Calculated properties

crystal & system & method & remark & activation barrier relative to the adsorbed reactant [eV] \\
\hline
reaction Ru(EtCp)2* → Ru(EtCp)* + (EtCp)* on Ru(0001) precovered with 0.6 (EtCp) per nm² & simulation cell of 1.59 nm² in the surface plane & RPBE//rev-vdW-DF2 & DFT didn't follow the whole path; the reactant is unbound in this method, so this means little & 1.86 \\